## low-density non-crystalline InGaZnO4 (mass density 5.53 g/cm³), In atom (neighbours O at 2.14, 2.14, 2.19, 2.31 and 2.38 Å; H at 1.81 Å; nearest metal Zn at 3.17 Å; 1.81 Å from the defect) at interstitial H (charge -1; as H on metal; nearest metals In at 1.8 Å, In at 2.0 Å, In at 3.3 Å, Zn at 3.4 Å and Ga at 3.4 Å)
HSE06 ΔSCF on r2SCAN geometries results
remark: not checked against measurements; a learned potential made the glass; usually not the lowest form at this charge; without the cell's charged background, about 0.2 eV higher per unit of positive charge
In 3d BE shift vs. mean In BE of the defect-free film: -0.14 eV